First-principles data

Formula; System; Theory; Remark; Result
W_Ir at the Σ3 (111)[1-10] STGB in CsCl-type IrAl; solute concentration at the boundary of 1 atom/0.62 nm²; DFT (r2SCAN); "not checked against measurements; the fracture surfaces are metastable"; free-surface segregation energy from a substitutional site in bulk IrAl (negative if bound) (solute at its most stable site on either fracture surface) -0.69 eV
P substituting for Al at the coincidence interface of IrAl(110) with O-terminated α-quartz SiO2(0001); one solute atom per 1.27 nm², matched at 10:6 surface cells, rotated by 0°, SiO2 strained by 1.4% and -0.6%; DFT (r2SCAN); "not checked against measurements; an idealized interface, with no sites tried inside the SiO2; the partner has distorted; the host has moments that may be an artifact; the conductor would break within itself first; the fracture surfaces are metastable; the bare oxygen-rich face may have a lower form"; free-surface segregation energy from a substitutional site in bulk IrAl (negative if bound) (solute on the IrAl fracture surface) -4.75 eV